{"formula": "WMoO6", "sg": "P4cc", "case": "Ta substituting for W, 1 in 4", "xc": "HSE03", "remark": "doubtful", "net magnetic moment of the simulation cell (spin only) [μ_B]": 0.004, "largest local spin magnetic moment μ_spin [μ_B]": 0.001}
{"formula": "TiO₂-II", "sg": "Pbcn, no. 60", "case": "neutral Li at an interstitial site, supercell of 24 atoms", "xc": "r2SCAN", "net magnetic moment of the simulation cell (spin only) [μ_B]": 1, "largest local spin magnetic moment μ_spin [μ_B]": 0.145}
{"formula": "Al₂Ga₃InN₆", "sg": "Cm, no. 8", "case": "neutral missing Ga atom (site 3 of 3), supercell of 36 atoms", "xc": "PBE", "net magnetic moment of the simulation cell (spin only) [μ_B]": 3, "largest local spin magnetic moment μ_spin [μ_B]": 0.455}
{"formula": "Cd₃SSe₂", "sg": "Cm, no. 8", "case": "P at the S position (site 1 of 2), on 1 of 6 sublattice sites", "xc": "BLYP", "remark": "doubtful", "net magnetic moment of the simulation cell (spin only) [μ_B]": 0.403, "largest local spin magnetic moment μ_spin [μ_B]": 0.152}
{"formula": "GaInAsSb", "sg": "Pmm2, no. 25", "case": "neutral As interstitial, supercell of 32 atoms", "xc": "LDA", "remark": "doubtful", "net magnetic moment of the simulation cell (spin only) [μ_B]": 0.449, "largest local spin magnetic moment μ_spin [μ_B]": 0.115}
{"formula": "tetragonal TiPbO₃", "case": "Ta at the Ti position, Ta doping level: 25%", "xc": "PBE+U", "remark": "doubtful", "net magnetic moment of the simulation cell (spin only) [μ_B]": 0.156, "largest local spin magnetic moment μ_spin [μ_B]": 0.046}
{"formula": "zinc-blende GeC", "sg": "F-43m", "case": "P substituting for C, 6.25% P", "xc": "HSEsol", "remark": "doubtful", "net magnetic moment of the simulation cell (spin only) [μ_B]": 0.250, "largest local spin magnetic moment μ_spin [μ_B]": 0.010}
{"formula": "defect chalcopyrite ZnGa2S4", "sg": "I-4", "case": "Cl substituting for S, 1 in 20", "xc": "LDA", "net magnetic moment of the simulation cell (spin only) [μ_B]": 0.926, "largest local spin magnetic moment μ_spin [μ_B]": 0.381}
{"formula": "Ga₅PAs₄", "sg": "Cm, no. 8", "case": "neutral As-on-Ga antisite defect (site 4 of 5), supercell of 30 atoms", "xc": "PBE+D3(BJ)", "net magnetic moment of the simulation cell (spin only) [μ_B]": 0.000, "largest local spin magnetic moment μ_spin [μ_B]": 0.000}
{"formula": "ZnMg₅O₆", "sg": "C2/m, no. 12", "case": "neutral missing Mg atom (site 3 of 3), supercell of 24 atoms", "xc": "PBEsol", "net magnetic moment of the simulation cell (spin only) [μ_B]": 2, "largest local spin magnetic moment μ_spin [μ_B]": 0.220}
{"formula": "Si₃C₅", "sg": "P4̄3m, no. 215", "case": "neutral missing C atom (next to 4 C), supercell of 32 atoms", "xc": "PBEsol", "remark": "doubtful", "net magnetic moment of the simulation cell (spin only) [μ_B]": 0.406, "largest local spin magnetic moment μ_spin [μ_B]": 0.025}
{"formula": "InCdScO₄", "sg": "Imma, no. 74", "case": "neutral missing Cd atom, supercell of 28 atoms", "xc": "PBE", "net magnetic moment of the simulation cell (spin only) [μ_B]": 1.999, "largest local spin magnetic moment μ_spin [μ_B]": 0.380}
{"formula": "BiSbS₃", "sg": "Cm, no. 8", "case": "neutral missing Sb atom (5-fold site), supercell of 30 atoms", "xc": "LDA", "remark": "doubtful", "net magnetic moment of the simulation cell (spin only) [μ_B]": 0.426, "largest local spin magnetic moment μ_spin [μ_B]": 0.060}
{"formula": "Ge2SiN4", "sg": "Pm", "case": "neutral N vacancy (site 2 of 8), 42-atom cell", "xc": "LDA", "net magnetic moment of the simulation cell (spin only) [μ_B]": 1, "largest local spin magnetic moment μ_spin [μ_B]": 0.488}
{"formula": "GaN", "case": "neutral Ga-on-N antisite defect, (0001)-oriented, in-plane biaxial strain of +0.75%, supercell size 36 atoms", "xc": "r2SCAN", "remark": "doubtful: the cell isn't fully relaxed", "net magnetic moment of the simulation cell (spin only) [μ_B]": 2, "largest local spin magnetic moment μ_spin [μ_B]": 0.225}
{"formula": "Cu2AlGaSe4", "sg": "I-4", "case": "Sb substituting for Se, 1 in 16", "xc": "r2SCAN", "remark": "doubtful", "net magnetic moment of the simulation cell (spin only) [μ_B]": 0.137, "largest local spin magnetic moment μ_spin [μ_B]": 0.025}
{"formula": "Cd₂Li₄SiGeO₈", "sg": "Pm, no. 6", "case": "neutral missing Cd atom (site 1 of 2), supercell of 32 atoms", "xc": "PBEsol", "net magnetic moment of the simulation cell (spin only) [μ_B]": 2, "largest local spin magnetic moment μ_spin [μ_B]": 0.297}
{"formula": "tetragonal InTe", "sg": "I4/mcm", "case": "Pb substituting for In (4-fold site), 1 in 16", "xc": "LDA", "remark": "doubtful: the moment doesn't fit the electron count, so bands are partly filled on this k-mesh", "net magnetic moment of the simulation cell (spin only) [μ_B]": 0.746, "largest local spin magnetic moment μ_spin [μ_B]": 0.134}
{"formula": "Mg₂STe", "sg": "Cm, no. 8", "case": "Cl at the Te position, +2.4% biaxial strain in the (112̄0) plane (indexed on the ordered cell), 1 in 8", "xc": "PBE", "remark": "doubtful: the moment doesn't fit the electron count, so bands are partly filled on this k-mesh", "net magnetic moment of the simulation cell (spin only) [μ_B]": 0.722, "largest local spin magnetic moment μ_spin [μ_B]": 0.028}
{"formula": "HfS₂", "case": "neutral missing S atom in a sheet, supercell of 36 atoms", "xc": "HSE06", "remark": "doubtful", "net magnetic moment of the simulation cell (spin only) [μ_B]": 0.000}
{"formula": "Ag₄RbCsI₆", "sg": "Amm2, no. 38", "case": "Te at the I position (site 4 of 4), Te doping level: 16.7%", "xc": "r2SCAN", "net magnetic moment of the simulation cell (spin only) [μ_B]": 1, "largest local spin magnetic moment μ_spin [μ_B]": 0.396}
{"formula": "Si2N2O", "sg": "Cmc21", "case": "S substituting for N, 1 in 12", "xc": "PBEsol", "net magnetic moment of the simulation cell (spin only) [μ_B]": 1, "largest local spin magnetic moment μ_spin [μ_B]": 0.110}
{"formula": "SnGeO₄", "sg": "Pmn2₁, no. 31", "case": "neutral missing Ge atom, supercell of 24 atoms", "xc": "PBE+D3", "net magnetic moment of the simulation cell (spin only) [μ_B]": 3.996, "largest local spin magnetic moment μ_spin [μ_B]": 0.446}
{"formula": "MnCl₂", "sg": "C2/m, no. 12", "case": "Se at the Cl position, on 1 of 24 sublattice sites", "xc": "rVV10", "net magnetic moment of the simulation cell (spin only) [μ_B]": 1, "largest local spin magnetic moment μ_spin [μ_B]": 4.331}
{"formula": "chalcopyrite CaGeN₂", "case": "B at the Ge position, on 1 of 8 sublattice sites", "xc": "PBEsol", "remark": "doubtful: the moment doesn't fit the electron count, so bands are partly filled on this k-mesh", "net magnetic moment of the simulation cell (spin only) [μ_B]": 0.894, "largest local spin magnetic moment μ_spin [μ_B]": 0.087}
{"formula": "Al₂In₃P₅", "sg": "Imm2, no. 44", "case": "neutral missing Al atom, supercell of 30 atoms", "xc": "PBE", "remark": "doubtful", "net magnetic moment of the simulation cell (spin only) [μ_B]": 0.480, "largest local spin magnetic moment μ_spin [μ_B]": 0.168}
{"formula": "altaite (PbTe)", "case": "Sb at the Pb position, Sb doping level: 25%", "xc": "HSE06", "remark": "doubtful", "net magnetic moment of the simulation cell (spin only) [μ_B]": 0.249, "largest local spin magnetic moment μ_spin [μ_B]": 0.103}
{"formula": "stishovite (SiO₂)", "sg": "P4₂/mnm, no. 136", "case": "Ag at the Si position, on 1 of 8 sublattice sites", "xc": "B3LYP", "remark": "doubtful", "net magnetic moment of the simulation cell (spin only) [μ_B]": 0.000, "largest local spin magnetic moment μ_spin [μ_B]": 0.000}
{"formula": "CuBS₂", "sg": "I4̄2d, no. 122", "case": "Be at the B position, on 1 of 8 sublattice sites", "xc": "PBE", "remark": "doubtful: the moment doesn't fit the electron count, so bands are partly filled on this k-mesh", "net magnetic moment of the simulation cell (spin only) [μ_B]": 0.703, "largest local spin magnetic moment μ_spin [μ_B]": 0.048}
{"formula": "MoS₂", "case": "Ta at the Mo position in a sheet, on 1 of 12 sublattice sites", "xc": "WC", "remark": "doubtful", "net magnetic moment of the simulation cell (spin only) [μ_B]": 0.161, "largest local spin magnetic moment μ_spin [μ_B]": 0.013}
{"formula": "Hf₂ZrBa₃O₉", "sg": "P4/mmm, no. 123", "case": "Ga at the Hf position, on 1 of 4 sublattice sites", "xc": "HSE06", "remark": "doubtful", "net magnetic moment of the simulation cell (spin only) [μ_B]": 1}
{"formula": "Al₃P₂As", "sg": "P1, no. 1", "case": "neutral Al interstitial, supercell of 24 atoms", "xc": "PBEsol", "remark": "doubtful", "net magnetic moment of the simulation cell (spin only) [μ_B]": 0.025, "largest local spin magnetic moment μ_spin [μ_B]": 0.002}